DFT results

r2SCAN meta-GGA gives Zr3Mg3Sc2 (space group Amm2) a net magnetic moment μ of 0.0 μ_B/atom.
r²SCAN+rVV10 gives RhMn3Te8 (space group R-3m) a net magnetic moment μ of 0.7 μ_B/atom.
r²SCAN+U gives KCu4P3O12 (space group P-1) a net magnetic moment μ of 0.0 μ_B/atom.
r2SCAN meta-GGA gives Pu3ZnBa4O12 (space group P-1) a net magnetic moment μ of 0.0 μ_B/atom.
r2SCAN meta-GGA gives Ag4S2F3 (space group C2/c) a net magnetic moment μ of 0.0 μ_B/atom.
r2SCAN meta-GGA gives Ni5Fe4 (space group Immm) a net magnetic moment μ of 1.7 μ_B/atom.
r2SCAN meta-GGA gives CePdH4 (space group Cmcm) a net magnetic moment μ of 0.0 μ_B/atom.
r2SCAN meta-GGA gives InCuHf (space group Cmcm) a net magnetic moment μ of 0.0 μ_B/atom.
r2SCAN meta-GGA gives MgCo6As3P (space group P-6m2) a net magnetic moment μ of 0.0 μ_B/atom.
r²SCAN+rVV10 gives PuAgCsSe3 (space group Cmcm) a net magnetic moment μ of 0.0 μ_B/atom.
r²SCAN+rVV10 gives C12H18CuN4O4 (space group P2_1) a net magnetic moment μ of 0.0 μ_B/atom.
r²SCAN+U gives Ce2HCl3 (space group C2/m) a net magnetic moment μ of 0.0 μ_B/atom.
r²SCAN+rVV10 predicts that NpHgK2S4 (space group P2/m) has a net magnetic moment μ of 0.4 μ_B/atom.
r2SCAN meta-GGA gives Mg2PuCe6 (space group C2/m) a net magnetic moment μ of 0.4 μ_B/atom.
r2SCAN meta-GGA predicts that Sr3LaAl3TaO12 (space group Cmmm) has a net magnetic moment μ of 0.0 μ_B/atom.
r2SCAN meta-GGA gives fluorite americium dioxide a net magnetic moment μ of 1.7 μ_B/atom.